According to HSE06, interstitial O in amorphous In-Zn oxide (In:Zn = 1:1) (at a site where it rests at charge 0 as a peroxide ion, with O bonded to Zn at 2.04 Å, In at 2.19 Å, In at 2.21 Å, and O bonded to Zn at 2.16 Å, In at 2.23 Å, Fermi level at the conduction band minimum, against ½O2) (remark: a learned potential made the glass; not checked against measurements, and a related check on crystals missed; a single hole may be bound too weakly; one site in one model) has an E^f (q = -1) of 0.38 eV.
At the LAK on r2SCAN geometries level, heavily molybdenum-doped ZnO (P63mc, 6.25% of the zinc replaced, 2.6×10²¹ dopant atoms/cm³) (neutral dopants in a periodic supercell, undoped r2SCAN lattice parameters, without SOC) (remark: not checked against measurements) shows a Mo character of the CBM of 3.2 % and a conduction band edge spin splitting (minority minus majority) of 0.094 eV.
According to PBEsol on r2SCAN geometries, Mo on Re's site in Re (P63/mmc) (remark: not checked against measurements) has an E_sol(Mo) vs. bulk Mo of 0.49 eV.
At the PBE0-D3(BJ)//ωB97X-D3(BJ) level, gaseous AuMe(PMe3) (name: methyl(trimethylphosphine)gold) (remark: not checked against measurements) shows an IE_v of 8.06 eV and an adiabatic IE of 7.64 eV.
According to PBE0-D3(BJ), the gas-phase reaction RuCl3 → RuCl2 + Cl (remark: not checked against measurements; spin-orbit coupling is treated only roughly) has a molar reaction enthalpy at 298 K of 242.4 kJ/mol and a Δ_rS(298 K, 1 bar) of 103 J/(mol K).
At the HSE06 level, an interstitial N atom in C (Fd-3m) (charge 0, spin 1/2, about C2v symmetry, nucleus: C with 4 C at 1.52 to 1.55 Å, 2.47 Å from the atom with the most spin, mean of 2 alike) shows a principal ¹³C hyperfine coupling constant of smallest magnitude of 8.88 MHz, a ¹³C hyperfine tensor eigenvalue with the second-largest absolute value of 8.98 MHz, a largest-magnitude principal value of the ¹³C hyperfine tensor of 12.4 MHz and a core-polarization correction to the ¹³C Fermi-contact hyperfine coupling of 0.25 MHz.
According to PBEsol + Boltzmann transport with a constant relaxation time, HgTl (Pm-3m) (r²SCAN geometry) (remark: the same calculation in r2SCAN missed its lab check on Hall coefficients for a constant mean free path) has an ordinary R_H (295 K, B → 0) of -2.29 ×10⁻¹⁰ m³/C.
According to transition-state theory on rev-vdW-DF2//r2SCAN+rVV10, tetrakis(dimethylamido)hafnium adsorbed on a full inhibitor layer of pyrrole (bound by pyrrole → C4H4N* + ½ H2; 4.7 per nm²) on clean (110) surface of tungsten (1.48 nm² periodic slab, gas held at 10 Pa) (remark: not checked against measurements; with estimated vibrations) has a log10(equilibrium coverage) of the molecularly adsorbed species at 250 °C, as a fraction of sites and with reactions neglected of -7.4.